Calculations on an O atom (bonded to 1 In and 3 Zn; 3.41 Å from the defect) at an O vacancy holding two H (charge +2; as one H on metal and a hydroxyl; the missing O was bonded to 2 In, 1 Ga and 1 Zn; nearest metals In at 2.0 Å, Zn at 2.1 Å, Ga at 2.3 Å, In at 2.8 Å and Zn at 3.2 Å) in InGaZnO₄ (amorphous) with LAK on r2SCAN geometries (remark: such values missed their lab check; a learned potential made the glass) yield a C_Q (e²qQ/h) of ¹⁷O of 3.50 MHz. With r2SCAN meta-GGA, we obtain for an O atom (bonded to 4 Zn at 1.93 to 1.98 Å) in Ga-Zn-O in the amorphous phase (Ga:Zn at. ratio 1:2) (defect-free, melt-quenched sample 1) (remark: such values missed their lab check; a learned potential made the glass) a C_Q (e²qQ/h) of ¹⁷O of 3.07 MHz and a quadrupolar asymmetry parameter ηQ of 0.83. With r2SCAN meta-GGA, we obtain for an O atom (bonded to 3 In and 1 Ga; 3.69 Å from the defect) at interstitial H (charge +1; as a hydroxyl; nearest metals Ga at 2.4 Å, In at 2.5 Å, Ga at 2.5 Å, In at 2.5 Å and In at 2.6 Å) in In-Ga-O in the amorphous phase (In:Ga at. ratio 3:1) (remark: such values missed their lab check; a learned potential made the glass; the structure isn't a minimum in HSE06) a C_Q (e²qQ/h) of ¹⁷O of 2.84 MHz and a quadrupolar asymmetry parameter ηQ of 0.58. Calculations on an O atom (bonded to 2 In and 1 Ga; 3.77 Å from the defect) at interstitial H (charge +1; as a hydroxyl; nearest metals In at 2.4 Å, In at 2.6 Å, Ga at 2.6 Å, Ga at 2.6 Å and Zn at 2.7 Å) in amorphous In-Ga-Zn oxide (In:Ga:Zn = 3:2:1) with HSE06 on r2SCAN geometries (remark: such values missed their lab check; a learned potential made the glass) yield a C_Q (e²qQ/h) of ¹⁷O of 5.42 MHz. Calculations on an O atom (bonded to 3 In and 1 Zn; 3.76 Å from the defect) at an O vacancy (charge +2; the missing O was bonded to 3 In and 1 Zn; nearest metals In at 2.1 Å, In at 2.2 Å, Zn at 2.3 Å, In at 2.7 Å and Zn at 3.2 Å) in In-Zn-O in the amorphous phase (In:Zn at. ratio 2:1) with r2SCAN meta-GGA (remark: such values missed their lab check; a learned potential made the glass; includes a lasting rearrangement of the glass; the sign means little, as η is near 1) yield a C_Q (e²qQ/h) of ¹⁷O of 2.03 MHz and a quadrupolar asymmetry parameter ηQ of 0.92. Calculations on an O atom (bonded to 2 In and 2 Zn; 3.56 Å from the defect) at an O vacancy (charge 0; the missing O was bonded to 1 In and 3 Zn; nearest metals Zn at 1.7 Å, Zn at 1.8 Å, In at 2.0 Å, Zn at 2.4 Å and In at 3.3 Å) in amorphous In-Zn oxide (In:Zn = 1:3) with LAK on r2SCAN geometries (remark: such values missed their lab check; a learned potential made the glass) yield a C_Q (e²qQ/h) of ¹⁷O of -1.02 MHz. With HSE06 on r2SCAN geometries, we obtain for an O atom (bonded to 3 In and 1 Ga; 3.97 Å from the defect) at interstitial H (charge -1; as a hydroxyl; nearest metals Ga at 2.5 Å, In at 2.7 Å, Ga at 2.8 Å, In at 3.1 Å and Ga at 3.3 Å) in In-Ga-O in the amorphous phase (In:Ga at. ratio 1:1) (remark: such values missed their lab check; a learned potential made the glass; it may ionize in a larger cell; metals trap two of the electrons, and in HSE06 such forms are almost never as stable as charge +1; includes a lasting rearrangement of the glass; the sign means little, as η is near 1) a C_Q (e²qQ/h) of ¹⁷O of -3.13 MHz. With HSE06 on r2SCAN geometries, we obtain for an O atom (bonded to 1 In and 3 Zn; 2.59 Å from the defect) at an O vacancy holding one H (charge +1; as H on metal; the missing O was bonded to 1 In and 3 Zn; nearest metals Zn at 1.7 Å, In at 2.2 Å, Zn at 2.4 Å, Zn at 2.5 Å and In at 3.3 Å) in In-Zn-O in the amorphous phase (In:Zn at. ratio 1:1) (remark: such values missed their lab check; a learned potential made the glass) a C_Q (e²qQ/h) of ¹⁷O of -3.68 MHz.